DFT results

| Formula | Symmetry | System | Functional | Remark | Result |
|---|---|---|---|---|---|
| amorphous InGaZnO_x (In/Ga/Zn molar ratio 1/1/4) | - | O atom (neighbours Ga at 1.86 Å (which has 4 O), Ga at 1.87 Å (3 O), Zn at 2.00 Å (4 O); 3.33 Å from the defect) at an O vacancy holding one H (charge 0; as H on metal; the missing O was bonded to 1 Ga and 2 Zn; nearest metals Zn at 1.7 Å, Ga at 1.8 Å, Zn at 2.1 Å, Zn at 3.1 Å and Zn at 3.2 Å) | LAK on r²SCAN geometries | not checked against measurements; a learned potential made the glass; it may ionize in a larger cell; this form is never the stable one in HSE06 | A_iso(¹⁷O) -62.2 MHz; smallest-magnitude principal value of the ¹⁷O hyperfine tensor -49.8 MHz; oxygen-17 principal hyperfine parameter A of intermediate magnitude -50.3 MHz; ¹⁷O hyperfine principal value (largest in magnitude) -86.3 MHz |
| V_Ge near the interface of SiO2 on strain-relaxed Si0.25Ge0.75(001) | - | 6.1 Å into Si0.25Ge0.75 from interface 2, 3 Ge/1 Si-bonded site, EF at VBM(Si0.25Ge0.75), Ge reservoir | hybrid DFT (HSE06) | one site in one model; not converged with the cell's size; not checked against measurements | formation energy of the +1 charge state 3.70 eV |
| the aqueous reaction HCl + SnF3(OSi(OH)3) → Si(OH)4 + SnF3Cl | - | undissociated molecules at 1 mol/L in pure water, no explicit solvent | LC-ωPBE-D3(BJ)/SMD//B3LYP-D4 | checked against only a few measurements | reaction Gibbs energy ΔrG at 25 °C -48.4 kJ/mol |
| Ti2CN | I41/amd | Fe on C's site, an ordered alloy | RPBE on r²SCAN geometries | not checked against measurements | defect formation energy of dissolved Fe, carbon chemical potential from diamond, Fe from its bulk 5.05 eV |
| free-standing (101) slab of tetragonal (P42/nmc) ZrO2 with 6 cation layers | - | Miller indices based on a 3.6 × 3.6 × 5.2 Å unit cell, unpassivated, 1 Zn_Zr + 1 V_O per 45 Å² cell, Zn in the first subsurface cation layer | PBEsol on r²SCAN+rVV10 geometries | not checked against measurements | E_sol (wurtzite ZnO consumed, monoclinic ZrO2 released) 0.588 eV per Zn; dopant-induced shift in the vacuum-level step ΔE_vac (dopant side minus far side) -0.79 eV |
| single indium atom on the (211) face of molybdenum | - | - | transition-state theory on r²SCAN+rVV10 | this method missed its lab check on barriers; the slab's magnetism may be an artefact | k_hop per path along the easiest direction (T = 25 °C) 3.3e+07 s⁻¹; k_hop per path along the easiest direction (T = 100 °C) 3e+08 s⁻¹; k_hop per path along the easiest direction (T = 250 °C) 3.6e+09 s⁻¹; k_hop per path along the easiest direction (T = 400 °C) 1.4e+10 s⁻¹ |
| amorphous Ga-Zn-O with Ga:Zn = 1:1 | - | Ga atom (bonded to 4 O; 3.37 Å from the defect) at an O vacancy (charge +2; the missing O was bonded to 2 Ga and 1 Zn; nearest metals Ga at 2.0 Å, Ga at 2.1 Å, Zn at 2.5 Å, Ga at 3.3 Å and Ga at 3.4 Å) | DFT (r2SCAN) | such values missed their lab check; a learned potential made the glass; the sign means little, as η is near 1 | C_Q(⁷¹Ga) 11.9 MHz; EFG asymmetry parameter η 0.97 |
| bare Ru(0001) surface | - | band of the rock of CH3 bonded to three Ru (the lower in wavenumber of 2 such; one mode per cell) at the reacting site after the step AlMe2(OiPr) → AlMe(OiPr)* + Me*, cell area 1.0 nm² | rev-vdW-DF2 | not checked against measurements; the product may have lower forms | infrared intensity per cell for polarization perpendicular to the surface 0.1 km/mol |